Computed values

With r²SCAN, we obtain for K3VS2Se2 (space group Cmm2) a volume of 59.2 A^3/atom.
Calculations on FrKI2 (space group R-3m) with BEEF-vdW yield a volume of 56.1 A^3/atom.
Calculations on Sc2SeSCl2 (space group Pmm2) with r²SCAN+rVV10 yield a volume of 23.8 A^3/atom.
With vdW-DF3-opt1, we obtain for NbPtZn (space group P-6m2) a volume of 15.2 A^3/atom.
Calculations on NbRuIrCo (space group Pmmm) (biaxially strained by +0.8% in the (001) plane) with GGA-PBEsol yield a volume of 13.7 A^3/atom.
Calculations on SiC2P4 (space group Pn-3m) with r²SCAN yield a volume of 49.5 A^3/atom.
Calculations on ordered In0.6Al0.4P0.6As0.4 (space group Imm2) with PET-MAD-S 1.6 (machine-learned potential) yield a volume of 24.5 A^3/atom.
With GGA-PBEsol, we obtain for Ta6Ge2P (space group P-62m) a volume of 16.1 A^3/atom.
With r²SCAN, we obtain for CaRh3GaGe (space group P-6m2) a volume of 17.1 A^3/atom.
Calculations on MgSc2SiO6 (space group R-3) with r²SCAN yield a volume of 9.8 A^3/atom.
With HISS+SOC, we obtain for LiCaRuGa3 (space group R3m) (biaxially strained by -0.75% in the (0001) plane) a volume of 17.2 A^3/atom.
Calculations on ordered MgHf0.5Zr0.5Au2 (space group P4/mmm) with DFT-LDA yield a volume of 17.8 A^3/atom.